Computed values

RPA@r²SCAN predicts that LiScCuAl (F-43m) has a formation energy of -0.36 eV/atom.
GGA-PBEsol gives Ga2Al2AsBi3 (P3m1) a C44 of 19.10 GPa, a Poisson's ratio (Hill) of 0.288, a longitudinal acoustic velocity (polycrystalline average) of 3.487 km/s, an aggregate shear-wave velocity VS of 1.901 km/s and a Debye temperature ΘD from the average sound velocity of 204.3 K.
HSE predicts that MgPbCdCuTe4 (P2/m) (remark: without LO-TO splitting) has an ω_max(Γ) of 300 cm⁻¹.
SevenNet-l3i5 (machine-learned potential) predicts that Au3Hg2In3Te8 (P-4) (remark: without LO-TO splitting) has an ω_max(Γ) of 153 cm⁻¹.
rVV10 predicts that Hf4N4At3Br (Fmm2) has a calculated Eg of 1.26 eV.
PET-MAD-S 1.6 (machine-learned potential) predicts that ScZrCu2Ga2 (P-6m2) has a GH of 55.50 GPa, an aggregate Young's modulus Y (VRH) of 141.4 GPa, a C11 of 183.2 GPa, a C12 of 80.73 GPa, a C13 of 69.76 GPa and a C33 of 142.5 GPa.
r²SCAN gives BaSr3Ni4Si4 (I4mm) (at 3 GPa) a ΔV/V0 of -15.26 %.
r²SCAN predicts that Cu2HgSiSe4 (I-42m) (-3% (001) biaxial strain) has an atomic volume of 22.0 Å^3/atom.
GGA-PBEsol predicts that Fe4Ag5 (I4/mmm) has a bulk modulus K of 131 GPa.
HSEsol predicts that Zr2N (P-3m1) has a calculated Eg of 0.00 eV.
HSE predicts that Li6YLuAs4 (C2/m) (+3% biaxial (100) strain at constant perpendicular cell length) (remark: without LO-TO splitting) has an ω_max(Γ) of 431 cm⁻¹.
SevenNet-l3i5 (machine-learned potential) predicts that AgNi2AlO4 (I-42m) (+1.2% (110) biaxial strain) (remark: doubtful: the cells may differ in a second way, such as a distortion that only some of them made, so their differences needn't come from the stated change; without LO-TO splitting) has an ω_max(Γ) of 662 cm⁻¹.